Calculated properties

formula  space group  case  theory  remark  principal component of A(¹⁷O) with the smallest absolute value [MHz]  intermediate-magnitude principal value of the ¹⁷O hyperfine tensor [MHz]  ¹⁷O principal hyperfine coupling constant (largest in magnitude) [MHz]  core-polarization contribution to the ¹⁷O isotropic hyperfine coupling constant [MHz]
baddeleyite-type hafnia  -  ($\mathrm{Mg_{Hf}}$–$\mathrm{Nb_{Hf}}$) defect complex, charge 0, spin 1/2, about C1 symmetry, nucleus: O with 2 Hf at 2.00 to 2.01 Å and 1 Mg at 2.11 Å, 2.72 Å from the atom with the most spin  DFT-HSE06  this charge is never the stable one  -0.06  0.13  -20.0  5.42
monoclinic ZrO2  P21/c  Ge on Zr's site next to Ti on Zr's site, charge +1, spin 1/2, about C1 symmetry, nucleus: O with 1 Ti at 2.02 Å, 2 Zr at 2.23 to 2.35 Å and 1 O at 2.30 Å, with the most spin  DFT-HSE06  a lower, rearranged state exists  48.7  49.7  -283  96.7
sapphire (aluminum oxide)  -  ($\mathrm{C_{Al}}$–$\mathrm{Mg_{Al}}$) defect complex, charge -1, spin 1/2, about C1 symmetry, nucleus: O with 1 C at 1.40 Å and 3 Al at 1.93 to 2.23 Å, 1.4 Å from the atom with the most spin  DFT-HSE06  -  -22.8  -25.6  -60.6  6.46
HZO  #7  ($\mathrm{Al_{Zr}}$–$\mathrm{W_{Hf}}$) defect complex, polar orthorhombic phase, Hf and Zr in alternate (001) planes, charge 0, spin 1/2, about C1 symmetry, nucleus: O with 1 W at 2.06 Å, 2 Zr at 2.12 to 2.24 Å, 1 Hf at 2.35 Å and 1 O at 2.37 Å, 2.06 Å from the atom with the most spin  DFT-HSE06  -  4.58  7.46  -11.8  2.63